{"formula": "Pb3SnRu2O9", "sg": "P4/mmm", "case": "biaxial ε∥ = +1.5%, (110) plane", "xc": "GGA-PBEsol", "strain perpendicular to the (110) plane [%]": -1.370}
{"formula": "Fe3SO6", "sg": "R3", "case": "at 5 GPa", "xc": "r2SCAN meta-GGA", "electronic DOS in a window of about ±0.2 eV centered on the Fermi energy [states/eV per atom]": 0.502, "spin polarization ratio near the Fermi energy [%]": -82.93, "largest local spin magnetic moment μ_spin [μB]": 3.843}
{"formula": "CdZn5S6", "sg": "P3m1", "case": "biaxial ε∥ = +3%, (0001) plane", "xc": "GGA-PBEsol", "cell volume per atom [Å³/atom]": 21}
{"formula": "InAlAsBi", "sg": "Pmm2", "case": "lattice fixed to that of InAlAsSb", "xc": "GGA-PBEsol", "remark": "doubtful", "polycrystalline shear modulus in the Voigt-Reuss-Hill approximation [GPa]": 22.16, "VRH Young's modulus [GPa]": 59.18, "ν_VRH": 0.335, "longitudinal sound speed in the polycrystalline material [km/s]": 3.797, "transverse sound velocity vt of the polycrystalline aggregate [km/s]": 1.891, "elastic Debye temperature θD [K]": 206.8}
{"formula": "α-beryllium chloride", "sg": "Ibam", "case": "+4.5% [001] uniaxial strain, lateral dimensions fixed", "xc": "PBE0@PBE", "calculated lowest direct bandgap [eV]": 8.700}
{"formula": "WMo7", "sg": "P2/m", "xc": "SCAN", "electronic DOS in a window of about ±0.2 eV centered on the Fermi energy [states/eV per atom]": 0.552}
{"formula": "WMn", "sg": "Pm-3m", "xc": "GGA-PBE", "remark": "doubtful", "cell volume per atom [Å³/atom]": 13}
{"formula": "SnSi3O8", "sg": "Cmmm", "xc": "r2SCAN meta-GGA", "me* [mₑ]": 0.37}